First-principles data

Within r2SCAN+rVV10, glassy Si60H40 (at.%, 2.170 g/cc) (remark: a learned potential made the glass; this method failed its lab check; its conductivities tend to be low) is found to have a Allen-Feldman thermal conductivity (100 K) of 0.355 W/(m K), a Allen-Feldman thermal conductivity (150 K) of 0.454 W/(m K), a Allen-Feldman thermal conductivity (200 K) of 0.518 W/(m K), a Allen-Feldman thermal conductivity (250 K) of 0.561 W/(m K), a Allen-Feldman thermal conductivity (400 K) of 0.625 W/(m K) and a Allen-Feldman thermal conductivity (500 K) of 0.644 W/(m K).
Within r2SCAN with HSE06's shift, glassy (Ta2O5)0.8(Nb2O5)0.2 (remark: a learned potential made the glass) is found to have a calculated Tauc gap of 4.486 eV and a refractive index at 633 nm of 2.126.
non-crystalline Cu56Ca32B12 was studied in r2SCAN (remark: a learned potential made the glass; not converged), where its thermopower at 300 K equals -0.4 μV/K.
glassy 63.6SnO2·13.6In2O3·13.6SiO2·9.1WO3 was studied in r2SCAN+rVV10 (remark: a learned potential made the glass), where its density equals 6.13 g/cm³.